Calculated properties

lithium copper indium sulfide LiCuIn2S4 [I-4], V_Li⁰ defect, relative to the pure elements, supercell of 40 atoms; r2SCAN+SOC (remark: doubtful: it includes the strain energy of another functional's geometry); defect formation enthalpy ΔHf 3.16 eV
Sn3Ca4GeN8 [R-3m], V_Ca⁰ defect (site 1 of 2), relative to the pure elements, supercell of 32 atoms; r2SCAN+D3(BJ) (remark: doubtful: it includes the strain energy of another functional's geometry); defect formation enthalpy ΔHf 5.96 eV
CuTl2AsO4 [P21], V_Tl⁰ defect (4-fold site), relative to the pure elements, supercell of 32 atoms; TM (remark: doubtful: it includes the strain energy of another functional's geometry); defect formation enthalpy ΔHf 2.08 eV
Al2In6P5As3 [P1], V_P⁰ defect (site 3 of 5), relative to the pure elements, supercell of 32 atoms; DFT (LDA) (remark: doubtful: it includes the strain energy of another functional's geometry); defect formation enthalpy ΔHf 2.58 eV
AuNaS2O8 [P21/c], V_Na⁰ defect, relative to the pure elements, supercell of 48 atoms; r2SCAN+D3(BJ)-ATM; defect formation enthalpy ΔHf 6.33 eV
magnesium zinc oxide MgZn5O6 [C2/m], Mg_Zn⁰ defect (site 3 of 3), relative to the pure elements, supercell of 36 atoms; DFT-HSE06; defect formation enthalpy ΔHf -2.79 eV
InAl2NP2 [I-4m2], neutral Li interstitial, 30-atom cell, from the pure elements; DFT-r2SCAN; defect formation enthalpy ΔHf 0.17 eV
HfZrAuAg intermetallic [P4mm], Au_Zr⁰ defect, relative to the pure elements, supercell of 32 atoms; DFT-r2SCAN; defect formation enthalpy ΔHf 0.71 eV
K2PdF6 [P-3m1], neutral F vacancy, 27-atom cell, from the pure elements; DFT-r2SCAN; defect formation enthalpy ΔHf 2.82 eV
In4Ga3P7 [Cm], neutral In vacancy (site 1 of 4), 42-atom cell, from the pure elements; DFT-r2SCAN; defect formation enthalpy ΔHf 4.37 eV
CaYPt2 intermetallic [P4/mmm], Y_Pt⁰ defect, relative to the pure elements, supercell of 32 atoms; DFT-HSE06 (remark: doubtful: it includes the strain energy of another functional's geometry); defect formation enthalpy ΔHf 3.19 eV
ordered Ga0.5Al0.5As [P1], V_Al⁰ defect (site 1 of 3), relative to the pure elements, supercell of 24 atoms; PET-OMat-S (machine-learned potential); defect formation enthalpy ΔHf 3.53 eV